First-principles data

F on O's site in amorphous InGaZnO4 (cooled at 3 K/ps) (at an O site originally bonded to Zn at 1.99 Å, In at 2.03 Å, In at 2.05 Å) was studied in HSE06 (relaxed in HSE06) (remark: a learned potential made the glass; not checked against measurements; one site in one model; the ion has left its site, so it's more like an interstitial near a neutral vacancy), where its (-1/+1) charge transition level below the CBM equals -0.62 eV.